DFT results

compound, case, theory, remark, lattice thermal conductivity (LTC) with 1 × 10^21 defects/cm^3 at T = 300 K [W m⁻¹ K⁻¹]
zincblende silicon carbide, "interstitial Ta atom (Taᵢ), defects of charge +3, ignoring scattering from mobile carriers", r²SCAN + T-matrix and Boltzmann transport, "this method missed its lab check on dopants that give free carriers; the defect's scattering is probably a little low; may not be converged in the phonon mesh; rough, as it's largely extrapolated to long waves", 31.1